With scalar-relativistic r²SCAN, we obtain for the Be–Ne pair (neutral atoms, isolated) (lowest-energy electronic state found) a HOMO eigenvalue at an interatomic distance of 0.05 Å of -5.00 eV, a HOMO eigenvalue at an interatomic distance of 0.07 Å of -5.03 eV, a HOMO eigenvalue at an interatomic distance of 0.1 Å of -5.24 eV, a HOMO eigenvalue at an interatomic distance of 0.125 Å of -4.96 eV, a HOMO eigenvalue at an interatomic distance of 0.15 Å of -4.65 eV and a HOMO eigenvalue at an interatomic distance of 0.2 Å of -3.85 eV.
Calculations on the Mn–La pair (neutral atoms, isolated) (lowest-energy electronic state found) with scalar-relativistic r²SCAN yield a HOMO eigenvalue at an interatomic distance of 1.3 Å of -2.96 eV, a HOMO eigenvalue at an interatomic distance of 1.4 Å of -2.47 eV, a HOMO eigenvalue at an interatomic distance of 1.5 Å of -2.15 eV, a HOMO eigenvalue at an interatomic distance of 1.6 Å of -2.80 eV, a HOMO eigenvalue at an interatomic distance of 1.8 Å of -2.97 eV and a HOMO eigenvalue at an interatomic distance of 2 Å of -3.14 eV.
Calculations on the Cl–Y pair (neutral atoms, isolated) (lowest-energy electronic state found) with scalar-relativistic r²SCAN yield a HOMO eigenvalue at an interatomic distance of 0.5 Å of -5.16 eV, a HOMO eigenvalue at an interatomic distance of 0.6 Å of -5.18 eV, a HOMO eigenvalue at an interatomic distance of 0.7 Å of -5.42 eV, a HOMO eigenvalue at an interatomic distance of 0.8 Å of -3.69 eV, a HOMO eigenvalue at an interatomic distance of 0.9 Å of -2.58 eV and a HOMO eigenvalue at an interatomic distance of 1 Å of -3.12 eV.
With scalar-relativistic r²SCAN, we obtain for an isolated pair of neutral As and Cs atoms (lowest electronic state found) a HOMO eigenvalue at an interatomic distance of 0.3 Å of -3.17 eV, a HOMO eigenvalue at an interatomic distance of 0.35 Å of -2.41 eV, a HOMO eigenvalue at an interatomic distance of 0.4 Å of -2.61 eV, a HOMO eigenvalue at an interatomic distance of 0.45 Å of -3.64 eV, a HOMO eigenvalue at an interatomic distance of 0.5 Å of -2.85 eV and a HOMO eigenvalue at an interatomic distance of 0.6 Å of -3.93 eV.
With scalar-relativistic r²SCAN, we obtain for the V–Sr pair (neutral atoms, isolated) (lowest-energy electronic state found) a HOMO eigenvalue at an interatomic distance of 0.6 Å of -4.80 eV, a HOMO eigenvalue at an interatomic distance of 0.7 Å of -4.39 eV, a HOMO eigenvalue at an interatomic distance of 0.8 Å of -5.18 eV, a HOMO eigenvalue at an interatomic distance of 0.9 Å of -4.66 eV, a HOMO eigenvalue at an interatomic distance of 1 Å of -3.90 eV and a HOMO eigenvalue at an interatomic distance of 1.1 Å of -3.52 eV.
With scalar-relativistic r²SCAN, we obtain for the He–Mn pair (neutral atoms, isolated) (lowest-energy electronic state found) a HOMO eigenvalue at an interatomic distance of 3.25 Å of -4.49 eV.
With scalar-relativistic r²SCAN, we obtain for the F–Pb pair (neutral atoms, isolated) (lowest-energy electronic state found) a HOMO eigenvalue at an interatomic distance of 1.2 Å of -3.37 eV, a HOMO eigenvalue at an interatomic distance of 1.3 Å of -3.26 eV, a HOMO eigenvalue at an interatomic distance of 1.4 Å of -3.26 eV, a HOMO eigenvalue at an interatomic distance of 1.5 Å of -3.34 eV, a HOMO eigenvalue at an interatomic distance of 1.6 Å of -3.45 eV and a HOMO eigenvalue at an interatomic distance of 1.8 Å of -3.73 eV.
Calculations on the Zr–Xe pair (neutral atoms, isolated) (lowest-energy electronic state found) with scalar-relativistic r²SCAN yield a HOMO eigenvalue at an interatomic distance of 1.4 Å of -3.55 eV, a HOMO eigenvalue at an interatomic distance of 1.5 Å of -3.77 eV, a HOMO eigenvalue at an interatomic distance of 1.6 Å of -3.29 eV, a HOMO eigenvalue at an interatomic distance of 1.8 Å of -3.08 eV, a HOMO eigenvalue at an interatomic distance of 2 Å of -3.17 eV and a HOMO eigenvalue at an interatomic distance of 2.2 Å of -2.87 eV.